Simulation summary

Calculations on a substitutional K impurity at the Ti site in cubic perovskite SrTiO3 (best-case growth conditions for incorporation, μ_K = -1.89 eV and μ_Ti = -8.87 eV with the elemental standard states as zero) with r²SCAN with HSE06 band edges (remark: not converged with the cell's size; not checked against measurements) yield a formation energy with Fermi level at valence band top (charge -1) of 6.50 eV, a formation energy with Fermi level at valence band top (charge -2) of 8.26 eV, a formation energy with Fermi level at valence band top (charge -3) of 9.17 eV and a formation energy with Fermi level in mid gap of 4.18 eV.
With r²SCAN+rVV10, we obtain for rock-salt CaO with 2 Sr for Ca in 16 formula units (one quasi-random cell, stress-free, space group Fmmm) (remark: not checked against measurements) a mean bond length of Sr of 2.482 Å, a shortest bond of Sr of 2.470 Å, an effective coordination number of Sr of 6, a largest displacement of Sr from its ideal site of 0.01 Å, a mean bond length of Ca of 2.402 Å and a shortest bond of Ca of 2.334 Å.
With HSE06 (relaxed in HSE06) + transition-state theory with r²SCAN prefactors, we obtain for H interstitial in amorphous In-Ga-O (In:Ga = 2:1) (180-atom model no. 4) (remark: a learned potential made the glass; the activation energy is too high, to judge by measurements) a log10 of the defect's diffusivity in cm²/s (charge +1, at 100 °C) of -17.1 and a log10 of the defect's diffusivity in cm²/s (charge +1, at 200 °C) of -14.0.
Calculations on diffusion of O along the Σ9 (221)[1-10] symmetric tilt grain boundary of fcc Ag with r2SCAN meta-GGA (remark: this method missed its lab check) yield a migration barrier of the interstitial O (along [1-10]) of 0.17 eV and a migration barrier of the interstitial O (along [11-4]) of 0.90 eV.